First-principles data

## clean GaN(10-10), neutral O atom on N's site, 1.32 nm² cell
r2SCAN+rVV10 results
remark: this method missed its lab check; the dopant has lost some of that site's bonds; the reference has a trapped carrier, so it depends on that one's depth
total-energy difference E_3rd layer − E_6th layer: -0.66 eV